Simulation summary

r²SCAN+D3(BJ) run on TiMo3Se5Te3 (space group Cm), +2.25% biaxial strain in the (100) plane, other dimensions held finished: mean nearest-neighbour distance = 2.595 Å, minimum distance from Mo to its nearest neighbors = 2.534 Å, maximum distance from Mo to its first-shell neighbors = 2.790 Å
SCAN+rVV10 run on trigonal Sn2MoSe3Te3 (space group P3m1) finished: mean atomic volume = 26.9 Å³/atom
MACE-MPA-0 (machine-learned potential) run on CuB2GeO6 (space group R-3) (remark: without LO-TO splitting) finished: highest Γ-point phonon frequency = 1159 1/cm
PET-OMat-S (machine-learned potential) run on rhombohedral InBSb2 (space group R3m) finished: ΔEf = 0.42 eV atom⁻¹
r²SCAN run on hexagonal ZrNbN2 (space group P-6m2) finished: crystal density = 7.797 g/cm3, mean nearest-neighbour distance = 2.232 Å, length of lattice vector a = 3.060 Å, length of lattice vector c = 5.573 Å, average distance from the Nb site to its 6 nearest neighbors = 2.214 Å
PBEsol run on tetragonal zirconium(IV) oxide, +1.5% shear, axes [100] and [001] (remark: doubtful) finished: hole effective mass mh* harmonically averaged over directions = 1.536 m0
r²SCAN run on monoclinic CoCuP2O7 (space group C2), under 16 GPa (remark: doubtful) finished: net spin moment = 0.36 μB/atom
PBEsol run on ZnTiCl6 (space group Fm-3m) finished: ΔEf = -1.28 eV atom⁻¹
r²SCAN run on trigonal GaTiMoC (space group P-3m1), using the MoCrGaC cell parameters finished: mean nearest-neighbour distance = 2.210 Å, average distance from the Ti site to its 3 nearest neighbors = 2.047 Å
PBEsol run on orthorhombic erbium oxide fluoride (space group Cmme) finished: length of lattice vector a = 4.741 Å, cell parameter along the b axis = 4.744 Å, length of lattice vector c = 6.009 Å, crystal density = 9.939 g/cm3, mean nearest-neighbour distance = 2.270 Å [measured: ErOF (phase not stated): density = 8.65 g/cm³]
PBEsol run on monoclinic ordered PbS0.625Se0.125Te0.25 (space group P2/m) finished: theoretical band gap = 0.00 eV
PBEsol run on monoclinic ordered Mg0.5Zn0.25Cd0.25O (space group C2/m) finished: theoretical band gap = 1.87 eV
r²SCAN+D3(BJ)-ATM run on triclinic C12H10Cl2HgN2O4 (space group P-1), under 0.5 GPa finished: theoretical Eg (direct) = 2.431 eV
PBEsol run on tetragonal AgAlBa2O4 (space group P4/mmm) finished: static dielectric constant = 15.8
MS0 run on tetragonal AgGdSe2 (space group I41md), under 1.5 GPa finished: maximum spin magnetic moment on a single atom = 6.829 μ_B
HSE03 run on monoclinic C5H5NO3S (space group P21/c), under 3 GPa finished: theoretical band gap = 4.00 eV
HSE06 run on cubic Pd3ScB (space group Pm-3m), using the LaPd3B cell parameters finished: theoretical band gap = 0.00 eV
MS2 run on rhombohedral lanthanum cobaltate (space group R-3c), (0001) in-plane biaxial strain of +1% finished: strain energy = 2.187 meV per atom, half-trace of the in-plane stress tensor (compression negative) = 3.579 GPa
HSE06 run on 4H-ZnS (space group P63mc) finished: theoretical Eg (direct) = 3.324 eV [measured: band gap = 3.85 eV (4H)]
EV93 run on monoclinic La6GeTe3S2 (space group C2/m) finished: N(E) within ~0.4 eV of EF = 0.506 states/eV per atom
r²SCAN run on Sc4PdAg2Ga (space group R-3m) finished: C33 = 163.1 GPa, C44 = 35.01 GPa, ν (Hill average) = 0.332, vL (polycrystal) = 4.817 km/s, transverse wave speed cT in a polycrystalline solid = 2.417 km/s, elastic-constant Debye temperature TD = 301.9 K
r²SCAN run on spinel nickel cobalt sulphide, (001) in-plane biaxial strain of -2% finished: crystal density = 5.163 g/cm3, mean nearest-neighbour distance = 2.162 Å, minimum distance from Ni to its nearest neighbors = 2.138 Å, maximum distance from Ni to its first-shell neighbors = 2.138 Å, lattice strain Δd/d0 of the (001) planes = 1.750 %
PBEsol run on TaNbV2O6 (space group R3), spins ferromagnetic finished: theoretical band gap = 0.00 eV
HSE06 run on tetragonal In3Ru (space group P42/mnm), (110) in-plane biaxial strain of +2% finished: lattice strain Δd/d0 of the (110) planes = -1.218 %